First-principles data

orthorhombic zirconium antimonide (ZrSb) [Cmcm], neutral H interstitial defect, periodic cell with 36 atoms by SOGGA -> D(E) averaged from about 0.4 eV below to about 0.4 eV above EF 0.585 states/eV per atom
triclinic ferric chloride [P1], substitutional Mn on the Fe site (site 1 of 2), on 1 of 8 sublattice sites by vdW-DF-C09 -> net μ_spin per cell 1 Bohr magnetons, largest atomic spin magnetic moment 3.631 Bohr magnetons
rhombohedral barium nickel oxide (Ba3NiO4) [R-3c], substitutional Ta on the Ni site, on 1 of 4 sublattice sites by DFT-HSE06 -> theoretical energy of the lowest unoccupied state relative to the highest occupied state 1.007 eV, net μ_spin per cell 5 Bohr magnetons, largest atomic spin magnetic moment 1.536 Bohr magnetons
orthorhombic manganese zirconium tungsten oxide (Mn2ZrWO8) [Cmmm], (010)-oriented surface, thickness t = 10.5 Å by DFT-PBEsol (remark: not the ground state) -> work function 5.67 eV
Ba8Ca [I4/mmm] by HSE12s -> theoretical electronic band gap 0.00 eV
Hf3Zr3IrSb2 [P31m], neutral Zr-on-Hf antisite, 27-atom cell by DFT-r2SCAN -> D(E) averaged from about 0.4 eV below to about 0.4 eV above EF 0.681 states/eV per atom
monoclinic Si8GeCSn6 [Cm] by PET-MAD-S 1.6 (machine-learned potential) -> mean atomic volume 24.0 Å³ per atom
monoclinic intermetallic Ni4AgCu4Sn3 [Cm], substitutional Bi on the Sn site (next to 2 Ag, 6 Cu and 4 Ni), on 1 of 9 sublattice sites by optPBE-vdW -> D(E) averaged from about 0.4 eV below to about 0.4 eV above EF 0.531 states/eV per atom
monoclinic intermetallic Cu4Ag2Al9 [C2] by EAM (force field) -> mean atomic volume 15.5 Å³ per atom
tetragonal intermetallic BaAg2Zn2 [I4/mmm] by DFT (LDA) -> D(E) averaged from about 0.2 eV below to about 0.2 eV above EF 0.449 states/eV per atom
orthorhombic ordered InAs0.4Sb0.6 [Imm2], (010)-oriented surface, thickness t = 11.2 Å by HISS -> ionization potential 5.26 eV
rhombohedral NaLi4NBr2 [R-3m], (11-20)-oriented surface, thickness t = 3.8 Å by MGGAC -> ionization potential 3.38 eV
In3AlAs4 [Amm2], neutral In vacancy (site 2 of 2), 32-atom cell, from the pure elements by DFT-HSE06 (remark: doubtful: it includes the strain energy of another functional's geometry) -> formation enthalpy 4.29 eV
Ba2Sr2Ge2AsSe7 [P1], close pair by DFT-r2SCAN (remark: doubtful: the reference from which the result counts may be unsound) -> pair binding energy (negative = bound) -0.993 eV
orthorhombic intermetallic Sr3ZnIn [Cmcm], (010)-oriented surface, thickness t = 10.8 Å by DFT-HSE06 (remark: doubtful: it includes the strain energy of another functional's geometry) -> specific surface energy 0.31 J/m^2
cubic intermetallic Ta6RhNi [Pm-3] by DFT-r2SCAN -> D(E) averaged from about 0.4 eV below to about 0.4 eV above EF 0.713 states/eV per atom, Voigt–Reuss–Hill shear modulus 108.2 GPa, E_VRH 280.0 GPa, elastic stiffness constant C11 445.9 GPa, elastic stiffness constant C12 116.1 GPa, elastic stiffness constant C44 81.11 GPa
CsScS2 [R3m], (11-20) surface, 9.6 Å film by r2SCAN+rVV10+SOC -> ionization potential 4.11 eV
Mg7Sb [P-6m2], neutral Mg vacancy (site 3 of 3), 48-atom cell, Mg-rich by DFT-r2SCAN (remark: doubtful) -> formation enthalpy 0.57 eV
BaScIrO6 [P312], (11-20) surface, 8.0 Å film by DFT-r2SCAN -> specific surface energy 0.73 J/m^2
tetragonal intermetallic Y3ScAg2 [P4/mmm] by PET-MAD-S 1.6 (machine-learned potential) -> lowest q = 0 optical phonon frequency ν_opt (minus sign if imaginary) 61.30 1/cm
monoclinic monocalcium aluminate [P21/m], (010)-oriented surface, thickness t = 9.4 Å by revTPSS (remark: doubtful: it includes the strain energy of another functional's geometry) -> specific surface energy 1.01 J/m^2
rhombohedral intermetallic MgLaSc2Pd4 [R-3m], (11-20)-oriented surface, thickness t = 9.1 Å by DFT-r2SCAN -> D(E) averaged from about 0.2 eV below to about 0.2 eV above EF 0.623 states/eV per atom
trigonal CaMg2AsSb [P3m1] by DFT-r2SCAN -> length of lattice vector a 4.506 angstrom, c 7.349 angstrom
CuInCr4S8 [F-43m], Ti substituting for Cr, 1 in 8 by DFT (LDA) -> D(E) averaged from about 0.4 eV below to about 0.4 eV above EF 0.221 states/eV per atom, DOS spin polarization near EF -40.87 %, net μ_spin per cell 20 Bohr magnetons, largest atomic spin magnetic moment 2.758 Bohr magnetons
cubic tin disulfide [Fd-3m], substitutional Au on the Sn site, 25% Au-doped by DFT-r2SCAN -> theoretical energy of the lowest unoccupied state relative to the highest occupied state 0.000 eV
orthorhombic ordered In0.375Ga0.625Sb [Pmm2], neutral Ga on the In site (site 3 of 3), vs. pure elements, 32 atoms/cell by DFT (LDA) (remark: doubtful: it includes the strain energy of another functional's geometry) -> formation enthalpy 0.03 eV
CaIn2PbBr6 [R3] by DFT-PBEsol -> formation enthalpy -1.23 eV per atom
CaPb2O2Cl2, neutral O vacancy in a sheet, periodic cell with 35 atoms by DFT-HSE06 -> ionization potential 4.93 eV
monoclinic scandium gallium aluminum nitride (Sc4GaAl3N8) [Cm], substitutional C on the N site (site 6 of 8), on 1 of 24 sublattice sites by DFT-HSE06 -> length of lattice vector a 11.27 angstrom, b 3.370 angstrom, c 11.29 angstrom, average of the 4 shortest interatomic distances from the doping site 2.125 angstrom, change in average atomic volume -0.048 %
monoclinic Al6PAs5 [C2], (100)-oriented surface, thickness t = 17.9 Å by vdW-DF-cx -> theoretical electronic band gap 1.01 eV
tetragonal intermetallic Sc2AgGa [P4/mmm], (110)-oriented surface, thickness t = 9.3 Å by r2SCAN+SOC -> D(E) averaged from about 0.2 eV below to about 0.2 eV above EF 0.803 states/eV per atom
monoclinic Sr4As2ClBr [P2/m] by DFT-HSE06 -> incompressibility 29 GPa